PdPt3SiGe3 in Pm / SevenNet-0 (machine-learned potential) / G_VRH: 15.79 GPa / Young's modulus (Voigt–Reuss–Hill average): 45.61 GPa